[DFT (PBEsol)] Mg diffusion along the Σ5 (001) twist grain boundary in fcc Al (remark: the same calculation in r2SCAN missed its lab check): migration barrier of the Mg_Al–V_Al complex in the [310] direction = 0.49 eV, migration barrier of the Mg_Al–V_Al complex in the [1̄30] direction = 0.54 eV, magnesium interstitial or interstitialcy migration barrier in the [310] direction = 0.67 eV, magnesium interstitial or interstitialcy migration barrier in the [1̄30] direction = 0.67 eV